First-principles data

We ran ωB97X-D3(BJ) on gaseous IrO2F⁻ (doublet, anion of: fluorodioxoiridium) and found that its Hirshfeld charge q(Ir) is 0.20 e, its partial charge per O atom (Hirshfeld) is -0.43 e, its Hirshfeld charge q(F) is -0.34 e, its Hirshfeld ρs(Ir) is 0.56, its unpaired spin population on each oxygen from Hirshfeld analysis is 0.22 and its Hirshfeld ρs(F) is -0.01.
When gaseous Ir(hfac)(C2H4) (name: (ethylene)(hexafluoroacetylacetonato)iridium) is calculated with ωB97X-D3(BJ), the Hirshfeld charge q(Ir) is 0.22 e, the Hirshfeld charge on the hexafluoroacetylacetonato ligand is -0.18 e and the Hirshfeld fragment charge q(C2H4) is -0.04 e.
When gaseous IrBr(CO) (name: bromo(carbonyl)iridium) is calculated with ωB97X-D3(BJ), the Hirshfeld charge q(Ir) is 0.30 e, the Hirshfeld charge q(Br) is -0.29 e, the Hirshfeld partial charge on the carbonyl (CO) ligand is -0.01 e, the Hirshfeld ρs(Ir) is 1.97, the Hirshfeld ρs(Br) is 0.01 and the Hirshfeld fragment spin population ρ_spin of the carbonyl ligand is 0.02.
When gaseous IrFCl3 (name: trichlorofluoroiridium) is calculated with ωB97X-D3(BJ), the Hirshfeld charge q(Ir) is 0.43 e, the Hirshfeld charge q(F) is -0.20 e, the minimum Hirshfeld charge on a single Cl atom is -0.08 e, the most positive Cl net atomic charge by Hirshfeld partitioning is -0.07 e, the Hirshfeld ρs(Ir) is 1.94 and the Hirshfeld ρs(F) is 0.19.
We ran ωB97X-D3(BJ) on gaseous IrCl2Br⁻ (doublet, anion of: bromodichloroiridium) (remark: a ground state's spin is unsure) and found that its Hirshfeld charge q(Ir) is 0.00 e, its partial charge per Cl atom (Hirshfeld) is -0.35 e, its Hirshfeld charge q(Br) is -0.30 e, its Hirshfeld ρs(Ir) is 0.84, its unpaired spin population on each chlorine from Hirshfeld analysis is 0.09 and its Hirshfeld ρs(Br) is -0.01.
When gaseous IrClBr (name: bromochloroiridium) is calculated with ωB97X-D3(BJ), the Hirshfeld charge q(Ir) is 0.24 e, the Hirshfeld charge q(Cl) is -0.14 e, the Hirshfeld charge q(Br) is -0.10 e, the Hirshfeld ρs(Ir) is 2.38, the Hirshfeld ρs(Cl) is 0.29 and the Hirshfeld ρs(Br) is 0.32.
We ran ωB97X-D3(BJ) on gaseous IrMeF2⁻ (doublet, anion of: difluoro(methyl)iridium) and found that its Hirshfeld charge q(Ir) is -0.03 e, its methyl ligand charge (Hirshfeld) is -0.22 e, its partial charge per F atom (Hirshfeld) is -0.38 e, its Hirshfeld ρs(Ir) is 0.88, its spin population on the CH₃ ligand from Hirshfeld analysis is -0.01 and its unpaired spin population on each fluorine from Hirshfeld analysis is 0.06.
We ran ωB97X-D3(BJ) on gaseous Ir(Me-amd)(cod)⁺ (doublet, cation of: (1,5-cyclooctadiene)(N,N'-dimethylacetamidinato)iridium) and found that its Hirshfeld charge q(Ir) is 0.37 e, its Hirshfeld charge on the N,N'-dimethylacetamidinato ligand is 0.27 e, its Hirshfeld charge on the 1,5-cyclooctadiene ligand is 0.35 e, its Hirshfeld ρs(Ir) is 0.72, its Hirshfeld spin population on the N,N'-dimethylacetamidinato ligand is 0.23 and its Hirshfeld spin population on the 1,5-cyclooctadiene ligand is 0.04.